First-principles data

an O vacancy near the interface of amorphous HfO2 on monolayer WSe2, 6.3 Å into the amorphous HfO2 from interface 2, at a site bonded to 3 Hf by r2SCAN+rVV10 (remark: one site in one model; one charge is only metastable; the glass itself may hold the carrier; the defect moves or rebonds away from this site; not converged with the cell's size; a lower structure may be missing; the same calculation in HSE06 missed its lab check) -> Fermi level at the +2/0 charge-state crossover, relative to the monolayer WSe$_2$ VBM 2.38 eV